Simulation summary

Formula, Symmetry, System, Method, Remark, Result
YRh2Pt, C2/m, -, HSE06, -, density of states within about 0.4 eV of the Fermi level 0.452 states/eV per atom
rhombohedral double perovskite Ba2BiO6Ta, -, "chromium incorporated on the tantalum sublattice, 1 in 4", WC, -, net spin moment of the cell 1.008 μB; largest spin moment on one atom 1.132 μB
IrN2, P21/c, "Pt substituting for Ir, 1 in 12", r²SCAN, -, net spin moment of the cell 1 μB; largest spin moment on one atom 0.320 μB
BrClLa2O8Sb4, I4/mmm, -, HSE06, -, calculated band gap 1.30 eV
(10-10) PbYbZn surface, P6_3mc, 16.3 Å film, r²SCAN, -, mean distance to the nearest neighbour 2.907 Å; distance between the film's outermost nuclei 15.40 Å; shortest distance between two atoms 2.792 Å
I2O2Sr2Zn, I4/mmm, "ultrathin sheet, 1 layer", EV93, -, ionization energy 4.73 eV
LaAg2Si2, I4/mmm, "(100) surface, 4.3 Å film", r2SCAN+D3(BJ)+SOC, -, calculated band gap 0.00 eV
(110) B2 AsNp surface, -, 9.7 Å film, MS-PBEl, doubtful: it includes the strain energy of another functional's geometry, surface energy 0.92 J/m2
(001) AlCo6Fe5 surface, Immm, 11.9 Å film, r²SCAN, -, work function 4.99 eV
Al5Pt11, P2/m, "neutral aluminum vacancy defect (next to 2 Al and 10 Pt), 32-atom cell, Pt-rich", r²SCAN, -, formation energy 0.42 eV
MnGeS4, C2/m, -, r2SCAN+rVV10, -, calculated band gap 0.00 eV
InScTe3, Cc, -, r²SCAN, -, calculated widest gap near the Fermi level 0.762 eV; calculated gap between filled and empty levels 0.762 eV
(100) Mg2Ru2Sn surface, P4/mbm, 13.2 Å film, r²SCAN, -, mean distance to the nearest neighbour 2.582 Å; distance between the film's outermost nuclei 11.76 Å; shortest distance between two atoms 2.339 Å
Ir4PSb3ScTa2Y, Pm, -, PET-OMAD-S (machine-learned potential), -, bulk modulus 144 GPa
Bi4Sb2SeTe8, -, "neutral bismuth vacancy defect (next to 2 Se and 4 Te) in a sheet, 30-atom cell", PBEsol+D3(BJ), -, calculated gap between filled and empty levels 0.000 eV
(010) Al2As2GaSb surface, Imm2, 6.2 Å film, EV93, -, electron affinity 4.38 eV
NiTi3, Imm2, -, r²SCAN, -, lattice constant a 2.872 Å; lattice constant b 8.864 Å; lattice constant c 4.832 Å
(101) PtV8 surface, I4/mmm, 11.4 Å film, optB88-vdW, -, work function 3.38 eV
AlMn, Pm-3m, "indium incorporated on the manganese sublattice, 1 in 16", r²SCAN, -, substitution energy 1.89 eV
BeHg3Te4, Amm2, "gold incorporated on the mercury sublattice (site 2 of 2), 1 in 12", SG4, -, substitution energy 0.52 eV
(101) Al2O6Sr3 surface, I4/mmm, 7.4 Å film, MACE-MPA-0 (machine-learned potential), -, surface energy 0.84 J/m2
CdCl4CuH8O4, P-1, -, r²SCAN, -, largest spin moment on one atom 0.668 μB
LaAg2Al3, P6/mmm, "neutral Ag vacancy, 36-atom cell, from the pure elements", r²SCAN, -, formation energy 0.71 eV
HfWZn4, F-43m, -, LAK, "doubtful: the average over energy may be far from the value at the Fermi level itself, and can even change the other way", density of states within about 0.4 eV of the Fermi level 0.517 states/eV per atom
Ca3La3Pd4, C2, -, r2SCAN+SOC, -, density of states within about 0.4 eV of the Fermi level 0.727 states/eV per atom
Ga4SSeSi2, I-4, -, HSE06, -, shear modulus (Hill average) 38.98 GPa; Young's modulus (Hill average) 97.89 GPa; energy of mixing from Ga2SiS and Ga2SiSe in the I-42d structure 3.029 meV/atom; Poisson's ratio (Hill average) 0.256; longitudinal speed of sound in a polycrystal 5.367 km/s; transverse speed of sound in a polycrystal 3.075 km/s
(110) NbRuTaW surface, F-43m, 6.7 Å film, PBEsol, doubtful, density of states within about 0.2 eV of the Fermi level 1.024 states/eV per atom
Tm, -, "(001)-oriented slab, about 8 Å thick, with La for the outermost Tm", LDA (VWN), doubtful, net magnetic moment 0.47 μB/atom
(11-20) Al2CaPt surface, R3m, 4.3 Å film, r2SCAN+SOC, doubtful, density of states within about 0.2 eV of the Fermi level 0.448 states/eV per atom
C2Mg, P4_2/mnm, "gold incorporated on the magnesium sublattice, 1 in 16", HSE06, -, lattice constant a 3.925 Å; lattice constant c 4.973 Å; mean distance from the doped site to its 2 nearest neighbours 2.042 Å; change in volume per atom 0.371 %
Zn2InSb2, P-3m1, "(10-11) surface, 13.4 Å film", r²SCAN, -, work function 4.38 eV
Sc6Si2Te3Se, P-1, "neutral Te-on-Sc antisite (next to 1 Se, 2 Si and 3 Te), 36-atom cell, from the pure elements", PBEsol, -, formation energy 2.81 eV